[ωB97X-D3(BJ)] gaseous PH2(hmds), name: (bis(trimethylsilyl)amino)phosphine: net atomic charge of phosphorus in the Hirshfeld scheme = 0.13 e, q_Hirshfeld of each terminal H on the central P = -0.01 e, q_Hirsh(N(SiMe₃)₂) = -0.10 e